Computed values

WC gives a neutral Mn vacancy (V_{Mn}) in Hf₃MnIr₂ (P4/mmm, #123) (24-atom host supercell) an average DOS within approximately ±0.4 eV of the Fermi level of 0.550 states/eV per atom.
MS-PBEl gives Mo replacing Ti (Mo_{Ti}) in C49 titanium disilicide (Cmcm, #63) (25% Mo doping) an average DOS within approximately ±0.4 eV of the Fermi level of 0.389 states/eV per atom.
DFT (PBEsol) gives Mn substituting for Cu in lautite (CuAsS) (Pnma) (1 in 8) an average DOS within approximately ±0.4 eV of the Fermi level of 0.215 states/eV per atom, a DOS spin polarization near E_F of -38.73 %, a M_tot per cell of 4.077 μ_B and a largest local magnetic moment (spin contribution) of 3.465 μ_B.
DFT (PBEsol) gives VRuRhZn (F-43m) an average DOS within approximately ±0.4 eV of the Fermi level of 0.487 states/eV per atom.
MS-B86bl gives a neutral Pd-on-As antisite in BaLaPd2As2 (P-3m1) (24-atom cell) an average DOS within approximately ±0.4 eV of the Fermi level of 0.404 states/eV per atom.
DFT-LDA gives Bi₄As₃ (R3̄m, #166) (remark: doubtful) an average DOS within approximately ±0.4 eV of the Fermi level of 0.496 states/eV per atom.
hybrid DFT (HSE06) predicts that VWTaC₃ (P3m1, #156) has an average DOS within approximately ±0.4 eV of the Fermi level of 0.379 states/eV per atom.
hybrid DFT (HSE06) gives Hf replacing Nb (Hf_{Nb}) (site 2 of 2) in TaNb₂WP₄ (Pmm2, #25) (on 1 of 8 sublattice sites) an average DOS within approximately ±0.4 eV of the Fermi level of 0.255 states/eV per atom.
hybrid DFT (HSE06) gives Hf₄GeC₂Bi (P6̄m2, #187) an average DOS within approximately ±0.4 eV of the Fermi level of 0.349 states/eV per atom.
BLYP predicts that a neutral La interstitial (Laᵢ) in LaPd₄Al (Cmmm, #65) (36-atom host supercell) has an average DOS within approximately ±0.4 eV of the Fermi level of 0.452 states/eV per atom.
SOGGA gives a nanosheet of NbWS₂Te₂ an average DOS within approximately ±0.4 eV of the Fermi level of 0.540 states/eV per atom.
hybrid DFT (HSE06) predicts that neutral Ge on the Ni site (Ge_{Ni}) (12-fold site) in BaNi₃Ge₂ (P6₃/mmc, #194) (36-atom host supercell) has an average DOS within approximately ±0.4 eV of the Fermi level of 0.454 states/eV per atom.
DFT (PBEsol) predicts that a neutral Zr vacancy (V_{Zr}) in Zr₃RhCu₂Al₃ (P31m, #157) (27-atom host supercell) has an average DOS within approximately ±0.4 eV of the Fermi level of 0.771 states/eV per atom.
DFT (r2SCAN) predicts that CaIr4Si2 (P42/mnm) has an average DOS within approximately ±0.4 eV of the Fermi level of 0.579 states/eV per atom.
DFT-LDA predicts that Ag substituting for Mn in Mn3Al10 (P63/mmc) (1 in 6) has an average DOS within approximately ±0.4 eV of the Fermi level of 0.549 states/eV per atom, a DOS spin polarization near E_F of -0.69 %, a M_tot per cell of 2.507 μ_B and a largest local magnetic moment (spin contribution) of 0.662 μ_B.
r2SCAN+D3(BJ) predicts that TaSn₃Se₈ (P3̄m1, #164) has an average DOS within approximately ±0.4 eV of the Fermi level of 0.203 states/eV per atom.
hybrid DFT (HSE06) predicts that Zr replacing Pd (Zr_{Pd}) in L12 FePd₃ (on 1 of 24 sublattice sites) has an average DOS within approximately ±0.4 eV of the Fermi level of 0.386 states/eV per atom, a DOS spin polarization near E_F of -24.84 %, a M_tot per cell of 33.2 μ_B and a largest local magnetic moment (spin contribution) of 3.868 μ_B.
DFT (PBEsol) predicts that La₂ScPt₄Al₃ (C222, #21) has an average DOS within approximately ±0.4 eV of the Fermi level of 0.747 states/eV per atom.
DFT (PBEsol) gives P replacing Te (P_{Te}) in Sc₂SbTe (P4/mmm, #123) (on 1 of 8 sublattice sites) an average DOS within approximately ±0.4 eV of the Fermi level of 0.433 states/eV per atom.
OFR2 gives filled skutterudite EuFe₄P₁₂ an average DOS within approximately ±0.4 eV of the Fermi level of 0.523 states/eV per atom, a DOS spin polarization near E_F of 47.39 % and a largest local magnetic moment (spin contribution) of 6.177 μ_B.
OFR2 gives Ti4C3Bi (P63/mmc) an average DOS within approximately ±0.4 eV of the Fermi level of 0.492 states/eV per atom.
HSE03 gives Zn replacing Cu (Zn_{Cu}) in CuHf₂Bi₃ (P4̄m2, #115) (on 1 of 4 sublattice sites) an average DOS within approximately ±0.4 eV of the Fermi level of 0.458 states/eV per atom.
r2SCAN+rVV10 gives La2Rh3Co2B4 (Fmmm) an average DOS within approximately ±0.4 eV of the Fermi level of 0.371 states/eV per atom.
AM05 predicts that Pt₈Cu (I4/mmm, #139) has an average DOS within approximately ±0.4 eV of the Fermi level of 1.358 states/eV per atom.